Simulation summary

W4MoS7Se3 (Cm)
functional: PET-OMat-S+D3(BJ) (machine-learned potential)
remark: without LO-TO splitting
highest optical phonon frequency at Γ: 434 cm-1

InGaPSb(1 0 0) slab (Pmm2), 18.9 Å film
functional: sX-LDA
calculated lowest direct band-gap energy E_dir: 0.620 eV

TaWGe (P31m), Mo substituting for Ta, 1 in 9
functional: MACE-MPA-0 (machine-learned potential)
substitutional energy: 0.95 eV

Mo3N2 (C2/c)
functional: r²SCAN
length of lattice vector a: 8.669 angstrom
cell length b: 5.005 angstrom
unit-cell edge length c: 5.969 angstrom

Sr6N2OF3 (C2/m), neutral Cu at an interstitial site, 36-atom cell
functional: r2SCAN+D3(BJ)-ATM
DOS within ~0.4 eV of E_F: 0.113 states/eV per atom

Nb5Mo4Co(1 1 0) slab (P4/mmm), 6.8 Å film
functional: HSE
net magnetization: 0.14 Bohr magnetons per atom

KNa2YI6 (R3), neutral H at an interstitial site, 30-atom cell
functional: LDA
calculated HOMO-LUMO energy gap ΔE_HL: 0.596 eV

Ag2ZnF5 (Cc), In incorporated on the Zn sublattice, 1 in 4
functional: GGA-PBEsol
substitutional energy: -2.01 eV

ThNAt (P4/nmm), Ge substituting for N, 1 in 8
functional: r2SCAN+D3(BJ)
length of lattice vector a: 4.215 angstrom
unit-cell edge length c: 9.620 angstrom
mean distance between the dopant and its 4 nearest neighbours: 2.640 angstrom
relative change in volume per atom: 3.395 %

YNi4Zn8 (C2/m), neutral N at an interstitial site, 26-atom cell, from the pure elements
functional: r²SCAN
formation energy E_f: 0.18 eV

Ba2ThCu2Se5 (C2/m)
functional: GGA-PBEsol
directional harmonic mean hole mass ⟨1/m_h*⟩⁻¹: 0.490 m_0
VRH shear modulus G: 26.35 GPa
Young's modulus (Voigt–Reuss–Hill average): 66.92 GPa
Hill-averaged Poisson ratio: 0.270
isotropic aggregate V_P: 3.536 km/s

Ca2PF (Pmmn)
functional: optB88-vdW
ΔH_f: -2.44 eV/atom

Hf4Zr3N8 (C2/m)
functional: HSE
DOS within ~0.4 eV of E_F: 0.168 states/eV per atom

IrRhCoAl3 (P4mm), (110) surface, 4.2 Å film
functional: r2SCAN+rVV10
net magnetization: 0.23 Bohr magnetons per atom

Cs2SiH6(1 1 0) slab (Fm-3m), 11.8 Å film
functional: PET-MAD-S 1.6 (machine-learned potential)
γ_surf: 0.18 J m-2

ZrTa2Al4 (I4/mmm)
functional: BLYP
DOS within ~0.4 eV of E_F: 0.437 states/eV per atom